First-principles data

Fe2Co3 (space group R-3m); DFT (r2SCAN); lattice constant a 3.994 Å; c 12.26 Å; mass density 8.485 g/cm3; ⟨dNN⟩ 2.433 Å
CClN (space group I4mm, tetragonal), at p = 1.5 GPa; PBEsol+D3(BJ); hole eff. mass (directional harmonic avg.) 1.245 m₀; elastic stiffness coefficient c11 17.65 GPa; elastic stiffness coefficient c12 22.87 GPa; elastic stiffness coefficient c13 6.47 GPa; elastic stiffness coefficient c33 109.4 GPa
C32H30O8S2 (space group P-1, triclinic), at p = 0.5 GPa; HSE06+D3(BJ) (remark: doubtful: the cell isn't fully relaxed); electron effective mass m* 3.83 m₀
Ba3SrGe2O6 (space group P-3m1, trigonal); hybrid DFT (HSE06); cell volume per atom 18.6 Å³/atom